Calculated properties

Sr2Ho3Se6 (strontium holmium selenide) [C2/m] by isotropic Eliashberg theory in r²SCAN -> isotropic Eliashberg Tc 0.0 K